Simulation summary

Q: What does r²SCAN + a Boltzmann size-effect model give for hexagonal BaAg5 (#191) (monocrystalline with (0001) top facet, current flow in the plane of that facet and normal to [11-20], zero surface specularity) (remark: not checked against measurements; its bulk resistivity comes from a calculation that missed its lab check)?
A: The square-wire resistivity at 295 K (5 nm wide) is 90.1 μΩ cm, the square-wire resistivity at 295 K (10 nm wide) is 63.1 μΩ cm and the square-wire resistivity at 295 K (20 nm wide) is 49.7 μΩ cm.

Q: What does r²SCAN + a Boltzmann size-effect model give for CrB-type MoB (monocrystalline with (001) top facet, current flow in the plane of that facet and normal to [100], zero surface specularity) (remark: not checked against measurements; its bulk resistivity comes from a calculation that missed its lab check)?
A: The square-wire resistivity at 295 K (5 nm wide) is 29.3 μΩ cm, the square-wire resistivity at 295 K (10 nm wide) is 20.5 μΩ cm and the square-wire resistivity at 295 K (20 nm wide) is 16.2 μΩ cm.

Task: estimate the r²SCAN + a Boltzmann size-effect model result for LiNi2Si (Fm-3m) ((001) top surface, current along [110], single crystal with fully diffuse surfaces) (remark: not checked against measurements; its bulk resistivity comes from a calculation that missed its lab check).
Answer: square-wire resistivity at 295 K (5 nm wide) 20.7 μΩ cm, square-wire resistivity at 295 K (10 nm wide) 13.6 μΩ cm and square-wire resistivity at 295 K (20 nm wide) 9.95 μΩ cm

Q: What does r²SCAN + a Boltzmann size-effect model give for tetragonal Ta2Si (#140) ((111) single crystal, transport along [10-1], fully diffuse surface scattering (p = 0)) (remark: not checked against measurements; its bulk resistivity comes from a calculation that missed its lab check)?
A: The square-wire resistivity at 295 K (5 nm wide) is 70.5 μΩ cm, the square-wire resistivity at 295 K (10 nm wide) is 53.2 μΩ cm and the square-wire resistivity at 295 K (20 nm wide) is 44.6 μΩ cm.

Q: What does RPBE + a Boltzmann size-effect model give for 211 MAX phase V2AlC (monocrystalline, zero surface specularity, mean over crystallographic orientations) (remark: not checked against measurements; its bulk resistivity comes from a calculation that missed its lab check)?
A: The square-wire resistivity at 295 K (5 nm wide) is 63.1 μΩ cm, the square-wire resistivity at 295 K (10 nm wide) is 44.8 μΩ cm, the square-wire resistivity at 295 K (20 nm wide) is 35.6 μΩ cm and the square-wire resistivity at 295 K (50 nm wide) is 30.4 μΩ cm.

Task: estimate the r²SCAN + a Boltzmann size-effect model result for NbPd2 (Immm) ((100) top surface, current in that plane and perpendicular to [010], single crystal with fully diffuse surfaces) (remark: not checked against measurements; its bulk resistivity comes from a calculation that missed its lab check).
Answer: square-wire resistivity at 295 K (5 nm wide) 51.7 μΩ cm, square-wire resistivity at 295 K (10 nm wide) 36.1 μΩ cm and square-wire resistivity at 295 K (20 nm wide) 28.1 μΩ cm

Q: What does PBEsol + a Boltzmann size-effect model give for Cr3Si-type Mo3Al (monocrystalline, zero surface specularity, mean over crystallographic orientations) (remark: not checked against measurements; its bulk resistivity comes from a calculation that missed its lab check)?
A: The square-wire resistivity at 295 K (5 nm wide) is 47.1 μΩ cm, the square-wire resistivity at 295 K (10 nm wide) is 32.6 μΩ cm, the square-wire resistivity at 295 K (20 nm wide) is 25.4 μΩ cm and the square-wire resistivity at 295 K (50 nm wide) is 21.4 μΩ cm.

Q: What does r²SCAN + a Boltzmann size-effect model give for tetragonal Ti2Rh (#139) ((101) single crystal, transport along [010], fully diffuse surface scattering (p = 0)) (remark: not checked against measurements; its bulk resistivity comes from a calculation that missed its lab check)?
A: The square-wire resistivity at 295 K (5 nm wide) is 38.1 μΩ cm, the square-wire resistivity at 295 K (10 nm wide) is 22.9 μΩ cm and the square-wire resistivity at 295 K (20 nm wide) is 15.2 μΩ cm.

Q: What does r²SCAN + a Boltzmann size-effect model give for tetragonal Nb3Be2 (#127) (monocrystalline with (111) top facet, current flow in the plane of that facet and normal to [10-1], zero surface specularity) (remark: not checked against measurements; its bulk resistivity comes from a calculation that missed its lab check)?
A: The square-wire resistivity at 295 K (5 nm wide) is 67.8 μΩ cm, the square-wire resistivity at 295 K (10 nm wide) is 56.1 μΩ cm and the square-wire resistivity at 295 K (20 nm wide) is 50.5 μΩ cm.

Task: estimate the PBEsol + a Boltzmann size-effect model result for cubic Li2PtGa (#216) (monocrystalline, zero surface specularity, mean over crystallographic orientations) (remark: not checked against measurements; its bulk resistivity comes from a calculation that missed its lab check).
Answer: square-wire resistivity at 295 K (5 nm wide) 24.8 μΩ cm, square-wire resistivity at 295 K (10 nm wide) 16.4 μΩ cm, square-wire resistivity at 295 K (20 nm wide) 12.2 μΩ cm and square-wire resistivity at 295 K (50 nm wide) 9.72 μΩ cm

Q: What does PBEsol + a Boltzmann size-effect model give for L21 Cu2HfAl (monocrystalline, zero surface specularity, mean over crystallographic orientations) (remark: not checked against measurements; its bulk resistivity comes from a calculation that missed its lab check)?
A: The square-wire resistivity at 295 K (5 nm wide) is 36.4 μΩ cm, the square-wire resistivity at 295 K (10 nm wide) is 24.5 μΩ cm, the square-wire resistivity at 295 K (20 nm wide) is 18.5 μΩ cm and the square-wire resistivity at 295 K (50 nm wide) is 15.2 μΩ cm.

Q: What does RPBE + a Boltzmann size-effect model give for AlB2-type TaB2 (P6/mmm) (averaged over orientations, single crystal with fully diffuse surfaces) (remark: not checked against measurements; its bulk resistivity comes from a calculation that missed its lab check)?
A: The square-wire resistivity at 295 K (5 nm wide) is 23.4 μΩ cm, the square-wire resistivity at 295 K (10 nm wide) is 17.4 μΩ cm, the square-wire resistivity at 295 K (20 nm wide) is 14.5 μΩ cm and the square-wire resistivity at 295 K (50 nm wide) is 12.8 μΩ cm.

Task: estimate the r²SCAN + a Boltzmann size-effect model result for Zr3Al (Pm-3m) ((110) top surface, current along [001], single crystal with fully diffuse surfaces) (remark: not checked against measurements; its bulk resistivity comes from a calculation that missed its lab check).
Answer: square-wire resistivity at 295 K (5 nm wide) 67.1 μΩ cm, square-wire resistivity at 295 K (10 nm wide) 50.7 μΩ cm and square-wire resistivity at 295 K (20 nm wide) 42.9 μΩ cm

Task: estimate the r²SCAN + a Boltzmann size-effect model result for C54 TiGe2 (#70) ((001) top surface, in-plane current perpendicular to [110], single crystal, fully diffuse surfaces, axes chosen so that a < b < c) (remark: not checked against measurements; its bulk resistivity comes from a calculation that missed its lab check).
Answer: square-wire resistivity at 295 K (5 nm wide) 36.8 μΩ cm, square-wire resistivity at 295 K (10 nm wide) 25.4 μΩ cm and square-wire resistivity at 295 K (20 nm wide) 19.3 μΩ cm

Task: estimate the r²SCAN + a Boltzmann size-effect model result for tetragonal SrAg2Si2 (#139) ((100) single crystal, transport along [010], fully diffuse surface scattering (p = 0)) (remark: not checked against measurements; its bulk resistivity comes from a calculation that missed its lab check).
Answer: square-wire resistivity at 295 K (5 nm wide) 48.0 μΩ cm, square-wire resistivity at 295 K (10 nm wide) 29.7 μΩ cm and square-wire resistivity at 295 K (20 nm wide) 20.4 μΩ cm

Q: What does r²SCAN + a Boltzmann size-effect model give for hexagonal SrAg5 (#191) ((0001) single crystal, transport along [11-20], fully diffuse surface scattering (p = 0)) (remark: not checked against measurements; its bulk resistivity comes from a calculation that missed its lab check)?
A: The square-wire resistivity at 295 K (5 nm wide) is 35.7 μΩ cm, the square-wire resistivity at 295 K (10 nm wide) is 23.1 μΩ cm and the square-wire resistivity at 295 K (20 nm wide) is 16.5 μΩ cm.

Task: estimate the RPBE + a Boltzmann size-effect model result for D019 Al3Y (P63/mmc) (averaged over orientations, single crystal with fully diffuse surfaces) (remark: not checked against measurements; its bulk resistivity comes from a calculation that missed its lab check).
Answer: square-wire resistivity at 295 K (5 nm wide) 64.1 μΩ cm, square-wire resistivity at 295 K (10 nm wide) 42.1 μΩ cm, square-wire resistivity at 295 K (20 nm wide) 31.0 μΩ cm and square-wire resistivity at 295 K (50 nm wide) 24.5 μΩ cm

Task: estimate the r²SCAN + a Boltzmann size-effect model result for orthorhombic LaPt (#63) ((101) single crystal, transport along [10-1], fully diffuse surface scattering (p = 0)) (remark: not checked against measurements; its bulk resistivity comes from a calculation that missed its lab check).
Answer: square-wire resistivity at 295 K (5 nm wide) 35.6 μΩ cm, square-wire resistivity at 295 K (10 nm wide) 25.8 μΩ cm and square-wire resistivity at 295 K (20 nm wide) 20.9 μΩ cm

Task: estimate the r²SCAN + a Boltzmann size-effect model result for AuCu3-type YIn3 (#221) ((110) single crystal, transport along [001], fully diffuse surface scattering (p = 0)) (remark: not checked against measurements; its bulk resistivity comes from a calculation that missed its lab check).
Answer: square-wire resistivity at 295 K (5 nm wide) 37.3 μΩ cm, square-wire resistivity at 295 K (10 nm wide) 25.3 μΩ cm and square-wire resistivity at 295 K (20 nm wide) 19.2 μΩ cm

Task: estimate the r²SCAN + a Boltzmann size-effect model result for ε1-Cu3Ge (#59) ((001) top surface, current along [100], single crystal, fully diffuse surfaces, setting with a < b) (remark: not checked against measurements; its bulk resistivity comes from a calculation that missed its lab check).
Answer: square-wire resistivity at 295 K (5 nm wide) 20.4 μΩ cm, square-wire resistivity at 295 K (10 nm wide) 13.3 μΩ cm and square-wire resistivity at 295 K (20 nm wide) 9.58 μΩ cm

Q: What does r²SCAN + a Boltzmann size-effect model give for orthorhombic TaB (#63) (monocrystalline, zero surface specularity, mean over crystallographic orientations) (remark: not checked against measurements; its bulk resistivity comes from a calculation that missed its lab check)?
A: The square-wire resistivity at 295 K (5 nm wide) is 38.8 μΩ cm, the square-wire resistivity at 295 K (10 nm wide) is 24.0 μΩ cm, the square-wire resistivity at 295 K (20 nm wide) is 16.4 μΩ cm and the square-wire resistivity at 295 K (50 nm wide) is 11.9 μΩ cm.

Task: estimate the r²SCAN + a Boltzmann size-effect model result for tetragonal YRu2Si2 (#139) (monocrystalline with (110) top facet, current flow in the plane of that facet and normal to [1-11], zero surface specularity) (remark: not checked against measurements; its bulk resistivity comes from a calculation that missed its lab check).
Answer: square-wire resistivity at 295 K (5 nm wide) 43.9 μΩ cm, square-wire resistivity at 295 K (10 nm wide) 29.8 μΩ cm and square-wire resistivity at 295 K (20 nm wide) 22.8 μΩ cm

Task: estimate the r²SCAN with spin–orbit coupling + a Boltzmann size-effect model result for LiPd2Sn (Fm-3m) (averaged over orientations, single crystal with fully diffuse surfaces) (remark: not checked against measurements; its bulk resistivity comes from a calculation that missed its lab check; the phonons aren't converged; the lattice has imaginary phonons at 295 K in one or more functionals).
Answer: square-wire resistivity at 295 K (5 nm wide) 26.5 μΩ cm, square-wire resistivity at 295 K (10 nm wide) 18.0 μΩ cm, square-wire resistivity at 295 K (20 nm wide) 13.6 μΩ cm and square-wire resistivity at 295 K (50 nm wide) 10.9 μΩ cm

Q: What does r²SCAN + a Boltzmann size-effect model give for Ta2AlC MAX phase (P63/mmc) (averaged over orientations, single crystal with fully diffuse surfaces) (remark: not checked against measurements; its bulk resistivity comes from a calculation that missed its lab check)?
A: The square-wire resistivity at 295 K (5 nm wide) is 74.0 μΩ cm, the square-wire resistivity at 295 K (10 nm wide) is 48.4 μΩ cm, the square-wire resistivity at 295 K (20 nm wide) is 35.5 μΩ cm and the square-wire resistivity at 295 K (50 nm wide) is 28.1 μΩ cm.

Task: estimate the r²SCAN + a Boltzmann size-effect model result for orthorhombic V3PN (#63) ((111) single crystal, transport along [1-10], fully diffuse surface scattering (p = 0)) (remark: not checked against measurements; its bulk resistivity comes from a calculation that missed its lab check; the mean free path is too short for Boltzmann transport to be reliable).
Answer: square-wire resistivity at 295 K (5 nm wide) 128 μΩ cm, square-wire resistivity at 295 K (10 nm wide) 108 μΩ cm and square-wire resistivity at 295 K (20 nm wide) 98.9 μΩ cm

Q: What does r²SCAN + a Boltzmann size-effect model give for LuGe2 (Cmcm) ((111) top surface, current along [10-1], single crystal with fully diffuse surfaces) (remark: not checked against measurements; its bulk resistivity comes from a calculation that missed its lab check)?
A: The square-wire resistivity at 295 K (5 nm wide) is 33.9 μΩ cm, the square-wire resistivity at 295 K (10 nm wide) is 26.6 μΩ cm and the square-wire resistivity at 295 K (20 nm wide) is 22.9 μΩ cm.

Task: estimate the r²SCAN + a Boltzmann size-effect model result for Laves phase Mg2Cu3Si ((10-11) single crystal, transport along [-12-10], fully diffuse surface scattering (p = 0)) (remark: not checked against measurements; its bulk resistivity comes from a calculation that missed its lab check).
Answer: square-wire resistivity at 295 K (5 nm wide) 33.9 μΩ cm, square-wire resistivity at 295 K (10 nm wide) 23.4 μΩ cm and square-wire resistivity at 295 K (20 nm wide) 17.4 μΩ cm

Q: What does r²SCAN + a Boltzmann size-effect model give for hexagonal AlB2 (#191) ((10-11) single crystal, transport along [-12-10], fully diffuse surface scattering (p = 0)) (remark: not checked against measurements; its bulk resistivity comes from a calculation that missed its lab check)?
A: The square-wire resistivity at 295 K (5 nm wide) is 30.7 μΩ cm, the square-wire resistivity at 295 K (10 nm wide) is 17.4 μΩ cm and the square-wire resistivity at 295 K (20 nm wide) is 10.6 μΩ cm.

Q: What does r²SCAN + a Boltzmann size-effect model give for B2 AuZn (#221) ((111) single crystal, transport along [10-1], fully diffuse surface scattering (p = 0)) (remark: not checked against measurements; its bulk resistivity comes from a calculation that missed its lab check; the phonons aren't converged; the lattice has imaginary phonons at 295 K in one or more functionals)?
A: The square-wire resistivity at 295 K (5 nm wide) is 28.9 μΩ cm, the square-wire resistivity at 295 K (10 nm wide) is 19.4 μΩ cm and the square-wire resistivity at 295 K (20 nm wide) is 14.7 μΩ cm.

Task: estimate the r²SCAN + a Boltzmann size-effect model result for B19 WIr (Pmma) ((110) top surface, current in that plane and perpendicular to [001], single crystal with fully diffuse surfaces) (remark: not checked against measurements; its bulk resistivity comes from a calculation that missed its lab check).
Answer: square-wire resistivity at 295 K (5 nm wide) 25.9 μΩ cm, square-wire resistivity at 295 K (10 nm wide) 18.8 μΩ cm and square-wire resistivity at 295 K (20 nm wide) 15.2 μΩ cm

Task: estimate the RPBE + a Boltzmann size-effect model result for L12 TaRh3 (#221) (monocrystalline, zero surface specularity, mean over crystallographic orientations) (remark: not checked against measurements; its bulk resistivity comes from a calculation that missed its lab check).
Answer: square-wire resistivity at 295 K (5 nm wide) 29.4 μΩ cm, square-wire resistivity at 295 K (10 nm wide) 19.5 μΩ cm, square-wire resistivity at 295 K (20 nm wide) 14.4 μΩ cm and square-wire resistivity at 295 K (50 nm wide) 11.3 μΩ cm

Task: estimate the r²SCAN with spin–orbit coupling + a Boltzmann size-effect model result for LiRuIn2 (Fm-3m) (averaged over orientations, single crystal with fully diffuse surfaces) (remark: not checked against measurements; its bulk resistivity comes from a calculation that missed its lab check).
Answer: square-wire resistivity at 295 K (5 nm wide) 31.3 μΩ cm, square-wire resistivity at 295 K (10 nm wide) 21.4 μΩ cm, square-wire resistivity at 295 K (20 nm wide) 16.4 μΩ cm and square-wire resistivity at 295 K (50 nm wide) 13.5 μΩ cm